DFT results

When B on Mg's site next to Sc on Mg's site in MgO (space group Fm-3m) (charge 0) is calculated with r2SCAN meta-GGA (remark: such values missed their lab check), the initial-state O 1s binding-energy shift from the perfect crystal (one atom 3.0 Å from the defect's centre) is 0.27 eV, the initial-state O 1s binding-energy shift from the perfect crystal (one atom 3.3 Å from the defect's centre) is -0.58 eV, the initial-state O 1s binding-energy shift from the perfect crystal (one atom 3.5 Å from the defect's centre) is -0.16 eV and the initial-state O 1s binding-energy shift from the perfect crystal (one atom 3.6 Å from the defect's centre) is -0.15 eV. We ran r2SCAN meta-GGA on a C–Ta defect pair (C(O)–Ta(Hf)) in monoclinic hafnium dioxide (charge state +3, at the O site coordinated by 3 Hf at 2.04–2.14 Å) (remark: such values missed their lab check) and found that its initial-state O 1s binding-energy shift from the perfect crystal (one atom 3.4 Å from the defect's centre) is 0.49 eV, its initial-state O 1s binding-energy shift from the perfect crystal (one atom 3.8 Å from the defect's centre) is 0.55 eV, its initial-state O 1s binding-energy shift from the perfect crystal (one atom 3.9 Å from the defect's centre) is 0.44 eV, its initial-state O 1s binding-energy shift from the perfect crystal (one atom 4.1 Å from the defect's centre, the lower in value of 2 sorts there) is 0.67 eV and its initial-state O 1s binding-energy shift from the perfect crystal (one atom 4.1 Å from the defect's centre, the higher in value of 2 sorts there) is 0.87 eV. When Hf on Ga's site next to N on O's site in β-Ga2O3 (space group C2/m) (charge 0, on the O site with 4 Ga at 1.87 to 2.07 Å and the Ga site with 6 O at 1.94 to 2.07 Å) is calculated with r2SCAN meta-GGA (remark: such values missed their lab check), the initial-state O 1s binding-energy shift from the perfect crystal (one atom 2.2 Å from the defect's centre, the lower in value of 2 sorts there) is -0.22 eV, the initial-state O 1s binding-energy shift from the perfect crystal (one atom 2.2 Å from the defect's centre, the higher in value of 2 sorts there) is 0.09 eV, the initial-state O 1s binding-energy shift from the perfect crystal (one atom 2.4 Å from the defect's centre) is 0.23 eV, the initial-state O 1s binding-energy shift from the perfect crystal (one atom 2.5 Å from the defect's centre) is 0.02 eV, the initial-state O 1s binding-energy shift from the perfect crystal (one atom 3.0 Å from the defect's centre) is -0.27 eV and the initial-state O 1s binding-energy shift from the perfect crystal (mean over 3 atoms 3.1 Å from the defect's centre, the lower in value of 2 sorts there) is -0.07 eV. When an Al–Y defect pair (Al(La)–Y(La)) in hexagonal lanthanum(III) oxide (space group P-3m1) (net charge 0 e) is calculated with r2SCAN meta-GGA (remark: such values missed their lab check), the initial-state O 1s binding-energy shift from the perfect crystal (one atom 1.3 Å from the defect's centre) is 0.17 eV, the initial-state O 1s binding-energy shift from the perfect crystal (one atom 1.5 Å from the defect's centre) is 0.07 eV, the initial-state O 1s binding-energy shift from the perfect crystal (mean over 2 atoms 2.8 Å from the defect's centre) is 0.04 eV, the initial-state O 1s binding-energy shift from the perfect crystal (mean over 2 atoms 2.9 Å from the defect's centre) is 0.12 eV, the initial-state O 1s binding-energy shift from the perfect crystal (one atom 3.2 Å from the defect's centre) is -0.01 eV and the initial-state O 1s binding-energy shift from the perfect crystal (one atom 3.3 Å from the defect's centre) is 0.02 eV. When Si on Y's site next to a vacancy of O in cubic Y2O3 (space group Ia-3) (charge -3, on the Y site with 6 O at 2.25 to 2.33 Å) is calculated with r2SCAN meta-GGA (remark: such values missed their lab check), the initial-state O 1s binding-energy shift from the perfect crystal (one atom 2.2 Å from the defect's centre) is -0.15 eV, the initial-state O 1s binding-energy shift from the perfect crystal (one atom 3.1 Å from the defect's centre) is -1.26 eV, the initial-state O 1s binding-energy shift from the perfect crystal (one atom 3.3 Å from the defect's centre) is -1.53 eV, the initial-state O 1s binding-energy shift from the perfect crystal (one atom 3.4 Å from the defect's centre) is -1.53 eV, the initial-state O 1s binding-energy shift from the perfect crystal (one atom 3.7 Å from the defect's centre, the lower in value of 2 sorts there) is -0.62 eV and the initial-state O 1s binding-energy shift from the perfect crystal (mean over 2 atoms 3.7 Å from the defect's centre, the higher in value of 2 sorts there) is -0.56 eV. When Ag on Zr's site in monoclinic ZrO2 (space group P21/c) (charge +1) is calculated with r2SCAN meta-GGA (remark: such values missed their lab check; metastable, as the same atoms form a lower defect; the ground state's spin is unsure), the initial-state O 1s binding-energy shift from the perfect crystal (one atom 3.5 Å from the defect's centre) is 0.19 eV, the initial-state O 1s binding-energy shift from the perfect crystal (one atom 3.7 Å from the defect's centre) is 0.21 eV and the initial-state O 1s binding-energy shift from the perfect crystal (one atom 4.3 Å from the defect's centre) is 0.41 eV. When a Sc–Si defect pair (Sc(Hf)–Si(Hf)) in HfZrO4 (hafnium zirconate) (space group Pc) (polar o-phase, (001) planes stacked Hf/Zr/Hf/Zr, q = -1) is calculated with r2SCAN meta-GGA (remark: such values missed their lab check), the initial-state O 1s binding-energy shift from the perfect crystal (one atom 3.8 Å from the defect's centre) is -0.29 eV.